Calculated properties

| Formula | Method | Remark | Maximum possible log10 k∞ at 200 °C, k∞ in s⁻¹ | Maximum possible log10 k∞ at 300 °C, k∞ in s⁻¹ | Maximum possible log10 k∞ at 400 °C, k∞ in s⁻¹ |
|---|---|---|---|---|---|
| gas-phase reaction Hf(OMe)3(SMe) → Hf(OMe)3 + SMe | a collision-limit estimate on PBE0-D3(BJ) | not checked against measurements | -19.8 | -12.7 | -7.8 |
| gas-phase reaction AlCl2(SMe) → AlCl2 + SMe | a collision-limit estimate on CCSD(T)//PBE0-D3(BJ) | not checked against measurements | -22.2 | -15.1 | -10.1 |
| gas-phase reaction GaH2F → GaH2 + F | a collision-limit estimate on r2SCAN-D4//PBE0-D3(BJ) | not checked against measurements | -43.7 | -33.2 | -25.8 |
| gas-phase reaction Te(OMe)2 → Te(OMe) + OMe | a collision-limit estimate on ωB97M-V//PBE0-D3(BJ) | not checked against measurements | -6.3 | -1.9 | 1.1 |
| gas-phase reaction Ni(CO)3(PH3) → Ni(CO)3 + PH3 | a collision-limit estimate on r2SCAN-D4//PBE0-D3(BJ) | not checked against measurements | 5.3 | 7.4 | 8.9 |
| the gas-phase reaction Ti(MeCp)F3 → Ti(MeCp)F2 + F | a collision-limit estimate on ωB97M-V//PBE0-D3(BJ) | not checked against measurements | -38.1 | -28.4 | -21.5 |
| the gas-phase reaction Mo(SiMe3)F5 → MoF5 + SiMe3 | a collision-limit estimate on PBE0-D3(BJ) | not checked against measurements | 4.8 | 7.4 | 9.2 |
| gas-phase reaction Zr(OMe)4(NH3) → Zr(OMe)4 + NH3 | a collision-limit estimate on ωB97M-V//PBE0-D3(BJ) | not checked against measurements | 10.4 | 11.3 | 12.0 |